Calculated properties

r²SCAN+U run on hexagonal BeNiAl4O8 in P6_3mc, No. 186 finished: magnetic moment = 0.0 μB per atom